{"compound": "reaction Ni(Me-amd)2* → Ni(CH3NC(CH3)NCH2)(Me-amd)* + H* on Ni/Si-terminated NiSi(010) (axes b < a < c)", "system": "Me-amd: N,N'-dimethylacetamidinate", "method": "RPBE//rev-vdW-DF2", "remark": "this method puts whole depositions too far uphill; the surface itself rearranges; may include a sideways shift of the top layer, which this method favours", "reaction energy with each species adsorbed separately [eV]": -0.15}
{"compound": "cubic ordered AlSb0.125As0.875", "space_group": "F-43m, no. 216", "system": "Nb_{Al} center, ordered-alloy host, Wyckoff position 16e, coordinated by 4 As atoms (mean bond length 2.48 Å), elemental reservoirs", "method": "r²SCAN with HSE06 band edges", "remark": "not checked against measurements", "midgap formation energy [eV]": 1.98, "defect charge state q (E_F at midgap) [e]": 0.00}
{"compound": "vacant O site near the interface of amorphous Al2O3 on bixbyite-phase In2O3(001)", "system": "0.1 Å into the bixbyite In2O3 from interface 2, at a site bonded to 1 Al + 2 In", "method": "HSE", "remark": "one site in one model", "net spin moment of the cell at charge +1 [μ_B]": 1, "d_min(In–In) across the vacancy, q = +1 [Å]": 3.61, "largest atomic Hirshfeld spin population, on In, charge state +1 [μ_B]": 0.25}
{"compound": "cubic InAs", "space_group": "F-43m, no. 216", "system": "uniaxial tension along [111] superimposed on a constant hydrostatic pressure of 8 GPa, other stress components relaxed, stress and strain relative to the hydrostatic state", "method": "HSE06 on r²SCAN geometries", "remark": "not checked against measurements; a rough estimate, from a coarse k-mesh", "ideal tensile strength estimated at the r2SCAN peak strain [GPa]": 21.2}
{"compound": "a single Mn adatom on TiN(111), with a full layer of NH in the places of the next N", "method": "rev-vdW-DF2", "remark": "the same calculation in r2SCAN+rVV10 missed its lab check on metal adatoms; functionals disagree on its spin; an idealized termination", "ΔE_ads from the free atom (negative = exothermic) [eV]": -2.292}
{"compound": "conversion of singlet distorted octahedral [Ti(NH3)(OH)4(H2O)] to singlet trigonal bipyramidal [Ti(NH3)(OH)4] in aqueous solution", "system": "reaction balanced with liquid water", "method": "r²SCAN-D4/SMD//B3LYP-D4 with no outer waters", "remark": "not checked against measurements", "standard Gibbs energy change at 25 °C [kJ mol⁻¹]": -8.1}
{"compound": "amorphous multicomponent oxide with In, Ga and Zn cations in a mole ratio of 2:3:1", "system": "O atom (bonded to 1 In, 2 Ga and 1 Zn at 1.95 to 2.28 Å), quenched structure 4, no defects", "method": "LAK on r²SCAN geometries", "remark": "such values missed their lab check; a learned potential made the glass", "oxygen-17 quadrupolar coupling C_Q [MHz]": -1.76}
{"compound": "bixbyite In2O3", "space_group": "Ia-3, no. 206", "system": "Al_{In}-N_{O} associate, charge +2, spin 1/2, on the In site with 6 O at a mean 2.19 Å, about C1 symmetry, nucleus: Al with 4 O at 1.85 to 1.96 Å and 1 N at 1.91 Å, part of the defect, 1.91 Å from the atom with the most spin", "method": "DD-PBE0 on HSE06 geometries", "remark": "the isotropic part lacks core polarization", "a_iso(²⁷Al) [MHz]": -22.3, "b(²⁷Al) = (A_∥ − A_iso)/2 [MHz]": 1.41}
{"compound": "parallel bilayer of GaSe-type GaTe in AbbA BccB stacking", "system": "stacking sequence read from the bottom up, capital letters denote anions", "method": "r²SCAN+rVV10", "remark": "not checked against measurements", "theoretical bandgap energy [eV]": 1.27}
{"compound": "gas-phase abstraction Rh(EtCp)(chd) + Br → Rh(cyclo[C(CH2CH2)CHCHCHCH])(chd) + HBr", "system": "chd: 1,3-cyclohexadiene", "method": "ωB97X-D3(BJ)", "length of the reacting C–H bond in the first reactant [Å]": 1.10, "Mayer bond order of the first reactant's reacting carbon–hydrogen bond": 0.97, "Hirshfeld charge q_Rh in reactant 1 [e]": 0.33, "partial charge on the reacting carbon atom of the first reactant (Hirshfeld) [e]": -0.12}
{"compound": "gaseous Ru(PF3)5", "system": "name: pentakis(trifluorophosphine)ruthenium", "method": "ωB97M-V//ωB97X-D3(BJ)", "contribution of ruthenium 4d atomic orbitals to the molecular orbital that loses an electron on vertical ionization [%]": 49, "contribution of phosphorus 3p atomic orbitals to the molecular orbital that loses an electron on vertical ionization [%]": 22, "contribution of fluorine 2p atomic orbitals to the molecular orbital that loses an electron on vertical ionization [%]": 11, "contribution of phosphorus 3s atomic orbitals to the molecular orbital that loses an electron on vertical ionization [%]": 10, "share of the vertical-ionization hole orbital not accounted for by the isolated atoms' occupied shells [%]": 6, "root-mean-square orbital radius r_rms of the electron removed by vertical ionization [Å]": 1.8}
{"compound": "elementary step CH3CHCH3* + * → CH3CCH3* + H* on Ni2Al3(10-11) with Al termination", "method": "rev-vdW-DF2", "remark": "not checked against measurements", "reaction energy with each species adsorbed separately [eV]": 0.13}
{"compound": "4H-SiC", "space_group": "P63mc, no. 186", "system": "Rh_{Si} center, 4H polytype, Si(h) site, q = 0, S = 1/2, symmetry ~Cs", "method": "PBEsol on HSE06 geometries", "total spin-up minus spin-down population of the C atoms [electrons]": 0.46, "total spin-up minus spin-down population of the Rh atoms [electrons]": 0.34, "total spin-up minus spin-down population of the Si atoms [electrons]": 0.20}
{"compound": "6-cation-layer rutile (P42/mnm) SnO2(110) slab in vacuum", "system": "1 Ge_Sn in a bare 2×1 cell of 43 Å², dopants in the first subsurface cation layer", "method": "LDA on r²SCAN+rVV10 geometries", "remark": "the same calculation in r2SCAN+rVV10 missed its lab check", "segregation energy of Ge from the film's middle, negative if favorable [eV per Ge]": -0.030}
{"compound": "cubic VN", "space_group": "Fm-3m, no. 225", "system": "under uniaxial tension along [110], all other stress components relaxed", "method": "RPBE", "remark": "in r2SCAN the structure is unstable, or nearly so, even before it's strained", "Cauchy stress at 30% tensile strain [GPa]": 46.4, "Cauchy stress at 32.5% tensile strain [GPa]": 47.3, "Cauchy stress at 35% tensile strain [GPa]": 47.6, "Cauchy stress at 37.5% tensile strain [GPa]": 47.7, "Cauchy stress at 40% tensile strain [GPa]": 47.5, "Cauchy stress at 42.5% tensile strain [GPa]": 47.1}
{"compound": "slab model of the orthorhombic Pca21 HfO2 (101) surface (free-standing, 8 cation layers)", "system": "polar axis along c, N-for-O substitution on the positive face and H⁺ adsorption on the negative face, 1 of each per 36 Å² cell", "method": "HSE06 on r²SCAN+rVV10 geometries", "remark": "not checked against measurements; the bare film is only metastable", "ΔE_rxn per surface charge pair for bare slab + NH3 → modified slab + H2O [eV]": -0.048}
{"compound": "Si(100)-(2×1), with one Cl on each dimer atom", "system": "F atom (in F2S, which has no bond to the surface; bonded to S; one of 2 alike) of reacted SF4 (split into F2S (with no bond to the surface) and 2 × F (on Si)), coverage 0.85 per nm²", "method": "PBEsol ΔSCF on r²SCAN+rVV10 geometries", "remark": "not checked against measurements; other products may be lower; less sure, as electrons probably drifted into a level that the hole pulls down", "F 1s binding energy shift with respect to the mean F bonded to S in the free SF4 molecule (4 atoms) [eV]": -1.98}
{"compound": "elementary step *SiBrI → *SiI + *Br over Sc/Si-terminated ScSi(010) (lattice parameters ordered c < a < b)", "method": "optB88-vdW//rev-vdW-DF2", "remark": "not checked against measurements", "reaction energy with each species adsorbed separately [eV]": -1.72}
{"compound": "interstitial H in amorphous In-W oxide (In:W = 5:1)", "system": "mean over samples, Fermi level at the conduction band minimum, against ½H2", "method": "DD-PBE0", "remark": "a learned potential made the glass; not checked against measurements; single trapped electrons weren't searched, and may be lower in hybrids", "E_form (q = +1, most stable site) [eV]": -0.58, "minimum formation energy across sites in the -1 charge state, excluding non-hydride configurations at -1 [eV]": 0.06}
{"compound": "amorphous ternary oxide containing gallium and zinc in a mole ratio of 5 to 1", "system": "O atom (neighbours Ga at 1.87 Å (which has 4 O), Ga at 1.87 Å (4 O), Ga at 1.92 Å (4 O)), defect-free quenched configuration #8, spectral broadening 1 eV, measured ZnO peak used as the energy calibration standard", "method": "LAK with a full core hole on r²SCAN geometries", "remark": "not checked against measurements; a learned potential made the glass", "height of the only peak in the O K-edge absorption cross-section [Mb]": 1.80}
{"compound": "the reaction CNH* → CN* + H* on Al/Cu-terminated η2-CuAl(001) (axes b < c < a)", "method": "harmonic transition-state theory on optB88-vdW//rev-vdW-DF2", "remark": "the same calculation in rev-vdW-DF2 missed its lab check on barriers", "log10(k_1/s⁻¹), forward step, T = 200 °C": 7.4, "log10(k_1/s⁻¹), forward step, T = 300 °C": 8.6, "log10(k_1/s⁻¹), forward step, T = 400 °C": 9.5, "log₁₀(k_−1/s⁻¹), reverse step, per site with θ = 1 for each reacting adsorbate, T = 300 °C": 0.2}
{"compound": "amorphous ternary oxide containing indium and zinc in a mole ratio of 2 to 1", "system": "In atom (with a share of the trapped electrons; neighbours O at 2.15, 2.17, 2.19 and 2.33 Å; nearest metal In at 2.78 Å; 1.99 Å from the defect) at an O vacancy holding one H (charge -1; as H on metal; the missing O was bonded to 2 In and 1 Zn; nearest metals In at 1.4 Å, In at 2.0 Å, Zn at 3.1 Å, Zn at 3.2 Å and In at 3.7 Å)", "method": "LAK ΔSCF on r²SCAN geometries", "remark": "not checked against measurements; a learned potential made the glass; metals trap two of the electrons, and in HSE06 such forms are almost never as stable as charge +1; includes a lasting rearrangement of the glass; without the cell's charged background, about 0.2 eV higher per unit of positive charge", "E_B(In 3d) − ⟨E_B(In 3d, defect-free film)⟩ [eV]": -0.14}
{"compound": "P substituting for Cu at the Σ5 (310)[001] symmetric tilt grain boundary in θ-CuAl2", "system": "with 2.2 solute atoms per square nanometre", "method": "r²SCAN", "remark": "may include another fault beside the boundary", "smallest distance between an phosphorus atom and any copper atom [Å]": 2.33, "smallest distance between an phosphorus atom and any aluminum atom [Å]": 2.35, "segregation-induced normal expansion of the grain boundary, relative to the undecorated boundary [Å]": 0.12}
{"compound": "amorphous HfAl2O5 network", "system": "reaction Hf-O + H2 → Hf-H + H-O of one molecule with one Hf-O bond, one representative bond of length 2.11 Å between the attacked Hf (bound to 7 O) and the departing O (bound to 2 Al and 1 Hf, at 100° and 101° to the bond)", "method": "r²SCAN+rVV10", "remark": "this method missed its lab check on reaction energies; a learned potential made the glass; other bonds change too; the search is unsure in glasses with a metal; the attacked bond doesn't fully break", "energy change on reaction, starting from the free gas and the gas-free glass (negative when favoured) [eV]": 2.23}
{"compound": "amorphous multicomponent oxide with In, Ga and Zn cations in a mole ratio of 4:1:1", "system": "O atom (bonded to 4 In; 2.88 Å from the defect) at an O vacancy (charge 0; the missing O was bonded to 2 In and 1 Ga; nearest metals Ga at 1.6 Å, In at 1.8 Å, In at 2.5 Å, In at 3.3 Å and In at 3.5 Å)", "method": "HSE06 on r²SCAN geometries", "remark": "such values missed their lab check; a learned potential made the glass", "oxygen-17 quadrupolar coupling C_Q [MHz]": 1.66}
{"compound": "O interstitial in amorphous In-Zn-O (In:Zn = 1:2)", "system": "mean of the values at the individual sites", "method": "HSE06 (relaxed in HSE06) + transition-state theory with r²SCAN prefactors", "remark": "a learned potential made the glass; not checked against measurements; it may sooner change its charge at some sites; a lower hop is often missed", "log10 Γ for the lowest-barrier hop of the extra oxide ion, Γ in s⁻¹, q = -2, 100 °C": 2.5, "log10 Γ for the lowest-barrier hop of the extra oxide ion, Γ in s⁻¹, q = -2, 250 °C": 5.6, "log10 Γ for the lowest-barrier hop of the extra oxide ion, Γ in s⁻¹, q = -2, 400 °C": 7.3}
{"compound": "a shorted capacitor of wurtzite Al0.67Sc0.33N (0001) between Pt(111) electrodes", "system": "8 cation planes thick, ordered alloy with zigzag chains of the rarer cation, fcc Pt strained to fit the film, abrupt single-domain model, with W in place of the metal of the electrode's first plane at its top interface, polarized toward the top interface", "method": "r²SCAN+rVV10", "remark": "not checked against measurements; an electrode reconstructed", "n-type barrier-height shift at the top interface compared with the unmodified one [eV]": -0.68}
{"compound": "W", "space_group": "Im-3m", "system": "randomly placed Ta atoms on W sites, 25.0 per 100 lattice sites, atoms at rest, averaged over directions", "method": "r²SCAN + Kubo-Greenwood on PBEsol geometries", "remark": "the extrapolation to zero broadening is over 20% unsure; spin-orbit coupling, which is left out, would probably raise it", "residual electrical resistivity [uOhm cm]": 6.4, "residual electrical resistivity normalized by defect concentration [μΩ cm per % of sites]": 0.26}
{"compound": "amorphous Ga-Zn oxide (Ga:Zn = 1:1)", "system": "O atom (neighbours Ga at 1.83 Å (which has 4 O), Zn at 1.88 Å (3 O), Zn at 1.95 Å (4 O)), defect-free, quenched sample 3, 1 eV broadening, energy scale calibrated to ZnO's measured peak", "method": "r²SCAN with half a core hole", "remark": "not checked against measurements; a learned potential made the glass", "height of the only peak in the O K-edge absorption cross-section [Mb]": 1.05}
{"compound": "amorphous ternary oxide containing indium and gallium in a mole ratio of 2 to 1", "system": "O atom (bonded to 3 In at 2.04 to 2.17 Å), quenched structure 7, no defects", "method": "LAK on r²SCAN geometries", "remark": "such values missed their lab check; a learned potential made the glass", "oxygen-17 quadrupolar coupling C_Q [MHz]": 4.33}
{"compound": "an O vacancy near the interface of SiO2 on relaxed Si0.5Ge0.5(001)", "system": "0.0 Å into the amorphous SiO2 from interface 1, at a site bonded to 2 Si", "method": "HSE", "remark": "one site in one model; shallow levels aren't counted", "stable charge state across the Si0.5Ge0.5 band gap [e]": 0.00}
{"compound": "unsupported monolayer h-BN", "system": "one impact of a neutral 5 eV H atom, incident along the normal, on a line that passes 0.71 Å from B at the top and 0.73 Å from N at the top, slab at 0 K, at the moment of the greatest force on the projectile", "method": "RPBE on r²SCAN geometries", "remark": "not checked against measurements; one trajectory, not a mean", "E_pot − E_pot(slab at rest, projectile at ∞) [eV]": 4.62}